We ran r²SCAN on a trigonal CdGeTeO₆(0001) slab in P312 (remark: may be polar) and found that its surface energy σ is 1.9 J/m^2. When hexagonal ScMo₂ in P6₃/mmc is calculated with r²SCAN, the volume is 18 Å³ per atom.